DFT results

SrCaSi (F-43m), neutral Sr monovacancy, 24-atom simulation cell, with respect to the elemental phases
functional: DFT-PBEsol
E_f: 2.86 eV

Cd4Zn3S5Te2 (R3m), neutral S monovacancy (site 3 of 5), 42-atom simulation cell, with respect to the elemental phases
functional: DFT-PBEsol
E_f: 2.73 eV

Ta3Si5C8 (Pm), neutral Ta monovacancy (site 2 of 3), 32-atom simulation cell, with respect to the elemental phases
functional: BEEF-vdW
remark: doubtful: it includes the strain energy of another functional's geometry
E_f: 1.85 eV

TiTa5Al2C4 (P-3m1), neutral Ta on the Al site, 48-atom simulation cell, with respect to the elemental phases
functional: DFT-HSE06
remark: doubtful: it includes the strain energy of another functional's geometry
E_f: 1.29 eV

WMoSn (I4/mmm), neutral Sn monovacancy, 30-atom simulation cell, with respect to the elemental phases
functional: PET-OMat-S (machine-learned potential)
E_f: 1.75 eV

elpasolite-type K2LiFeF6, neutral K monovacancy, 30-atom simulation cell, with respect to the elemental phases
functional: DFT-r2SCAN
E_f: 6.06 eV

LaCo2BP (I4mm), neutral La monovacancy, 25-atom simulation cell, with respect to the elemental phases
functional: SevenNet-0 (machine-learned potential)
E_f: 3.70 eV

Zr4ZnC2Bi (P-6m2), neutral C vacancy, 32-atom cell, from the pure elements
functional: r2SCAN+D3(BJ)-ATM
remark: doubtful: it includes the strain energy of another functional's geometry
E_f: 3.03 eV

Nb7Rh (R-3m), neutral Nb monovacancy (site 3 of 3), supercell of 32 atoms, under rhodium-rich conditions
functional: DFT-HSE06
remark: doubtful: it includes the strain energy of another functional's geometry
E_f: 3.53 eV

W2TiMoTe8 (Pmm2), neutral Cu at an interstitial site, 24-atom simulation cell, with respect to the elemental phases
functional: r2SCAN-L
remark: doubtful: it includes the strain energy of another functional's geometry
E_f: 1.31 eV

TaNbC2 (R3m), neutral C vacancy (site 2 of 2), 28-atom cell, from the pure elements
functional: r2SCAN-L
remark: doubtful: it includes the strain energy of another functional's geometry
E_f: 2.22 eV

TiCoAgAl (P4mm), neutral Al on the Ag site, 32-atom simulation cell, with respect to the elemental phases
functional: mBEEF
remark: doubtful: it includes the strain energy of another functional's geometry
E_f: -1.34 eV

NaAgCl6 (P-1), neutral Cl monovacancy (3-fold site), 32-atom simulation cell, with respect to the elemental phases
functional: rVV10
E_f: 1.14 eV

Sr2ScRuO6 (R-3), neutral Li at an interstitial site, 30-atom simulation cell, with respect to the elemental phases
functional: SevenNet-0 (machine-learned potential)
remark: not the ground state
E_f: -0.47 eV

Ta2NbRu4Co5 (Pm), neutral Ta monovacancy (next to 6 Co and 6 Ru), 24-atom simulation cell, with respect to the elemental phases
functional: DFT-PBEsol
E_f: 4.58 eV

CsKO (C2/m), neutral K monovacancy, 36-atom simulation cell, with respect to the elemental phases
functional: DFT-HSE06
remark: doubtful: it includes the strain energy of another functional's geometry
E_f: 2.39 eV

Hg3Zn2Se2Te3 (Cm), neutral Zn monovacancy (next to 2 Se and 2 Te), 30-atom simulation cell, with respect to the elemental phases
functional: vdW-DF-cx
remark: doubtful: it includes the strain energy of another functional's geometry
E_f: 1.70 eV

Mn2CrGeS6 (R3), neutral Cu at an interstitial site, 30-atom simulation cell, with respect to the elemental phases
functional: DFT-r2SCAN
E_f: 0.15 eV

Sr2YS3 (P-3m1), neutral Y monovacancy, 24-atom simulation cell, with respect to the elemental phases
functional: r2SCAN+SOC
remark: doubtful: it includes the strain energy of another functional's geometry
E_f: 1.86 eV

Sc4AuSe3 (P2/c), neutral H interstitial, 32-atom cell, from the pure elements
functional: r2SCAN+SOC
remark: doubtful: it includes the strain energy of another functional's geometry
E_f: 0.12 eV

HfTiSi (Pnma), neutral Ti interstitial, 24-atom simulation cell, with respect to the elemental phases
functional: DFT-PBEsol
E_f: 4.33 eV

YbCu4Al8 (Immm), neutral Cu on the Al site (14-fold site), 26-atom simulation cell, with respect to the elemental phases
functional: DFT-HSE06
remark: doubtful: it includes the strain energy of another functional's geometry
E_f: -0.19 eV

Ti3AsN (Cmcm), neutral N on the As site, 30-atom simulation cell, with respect to the elemental phases
functional: PET-OMAD-S (machine-learned potential)
E_f: 0.85 eV

Cd2Hg2Se3Te (P3m1), neutral Hg on the Cd site (next to 1 Se and 3 Te), 32-atom simulation cell, with respect to the elemental phases
functional: DFT (LDA)
remark: doubtful: it includes the strain energy of another functional's geometry
E_f: 0.39 eV